Formula	Space group	Theory	Remark	Mixing enthalpy with respect to F-43m TiFeIrIn and F-43m TiFeCoIn [meV per atom]
In4Ir3CoFe4Ti4	P-43m, No. 215	SevenNet-0 (machine-learned potential)	doubtful: the cell and its end members may not have kept one structure	1.614